DFT results

Within PBE0-D3(BJ), gaseous CO is found to have a r(C–O) of 1.12 Å.

gaseous COI2⁺ (doublet, cation of: diiodooxocarbon) was studied in ωB97X-D3(BJ), where its distance between C and O equals 1.150 Å, its central atom–ligand distance d(C–I) equals 2.133 Å, its ∠I–C–I equals 93 ° and its I–C–O angle equals 133 °.

gaseous CH2ICHO was studied in PBE0-D3(BJ), where its r(C–O) equals 1.20 Å, its shortest C-H distance equals 1.090 Å, its r_max(C–H) equals 1.11 Å, its C-C distance equals 1.50 Å and its r(C–I) equals 2.14 Å.

the post-reaction complex in the gas-phase reaction of H2O with Si(OCH3)(OSiH3)3 to give Si(OH)(OSiH3)3 and CH3OH (singlet; second reactant: a molecular model of a methoxy group; surface modeled: silica) was studied in ωB97X-D3(BJ), where its C–O distance (bond formed in the reaction) equals 1.43 Å and its C-O Mayer bond order (bond formed by the reaction) equals 0.93.